First-principles data

| compound | symmetry | system | method | remark | result |
|---|---|---|---|---|---|
| Cu2Ga2Sn | P-3m1, #164 | - | DFT (PBEsol) | - | density 7.449 g/cc; avg. NN distance r_NN 2.524 angstrom; length of lattice vector a 4.122 angstrom; c lattice constant 5.837 angstrom; mean Cu-site bond distance (CN = 11) 2.899 angstrom |
| Ba7AlBi2O2 | I4/mmm | - | DFT (PBEsol) | - | density of states within about 0.4 eV of the Fermi energy 0.479 states/eV per atom |
| Sr3LaRuZnO8 | Amm2, #38 | ε_biax = -0.8% in the (100) plane | r2SCAN meta-GGA | - | theoretical band gap E_g 1.2 eV |
| ordered Mg0.5Zn0.5O | Cm, #8 | - | PBEsol+D3 | doubtful | hole effective mass m_h* harmonically averaged over directions 0.887 mₑ |
| rock-salt TaC | Fm-3m, #225 | ε_biax = -1.2% in the (111) plane | rev-vdW-DF2 | - | density of states within about 0.2 eV of the Fermi energy 0.298 states/eV per atom; average electron speed at the Fermi level 9.949 10⁵ m/s; E_strain 6.694 meV per atom; avg. in-plane stress (+ = tension) -8.261 GPa |
| Cs2PdHgBr6 | I4/mmm, #139 | -2% uniaxial strain parallel to [100] | PET-OMat-S (machine-learned potential) | - | atomic volume 37 Å³/atom |
| Pd5Ag2Te | I4mm, #107 | -2.4% uniaxial strain parallel to [001] | DFT (PBEsol) | - | atomic volume 16 Å³/atom |
| Fe3AlGe2 | P6/mmm, #191 | non-spin-polarized | DFT (PBEsol) | - | length of lattice vector a 4.956 angstrom; c lattice constant 3.845 angstrom; density 6.898 g/cc; avg. NN distance r_NN 2.410 angstrom |
| HfZr2Pd4As4 | Pm, #6 | +0.75% uniaxial strain parallel to [001] | r2SCAN meta-GGA | doubtful: the average over energy may be far from the value at the Fermi level itself, and can even change the other way | density of states within about 0.4 eV of the Fermi energy 0.204 states/eV per atom |
| 1T-TaTe2 | P-3m1, #164 | - | HSE06 hybrid DFT | - | density of states within about 0.2 eV of the Fermi energy 0.473 states/eV per atom; average electron speed at the Fermi level 6.396 10⁵ m/s |
| perovskite Ti3AlN | - | +3.6% uniaxial strain parallel to [001] | MACE-MPA-0 (machine-learned potential) | - | E_strain 10.38 meV per atom; uniaxial stress (+ tensile, − compressive) 6.496 GPa |
| TiIr | Pm-3m | at 8 GPa | r2SCAN+rVV10 | - | density of states within about 0.2 eV of the Fermi energy 1.657 states/eV per atom |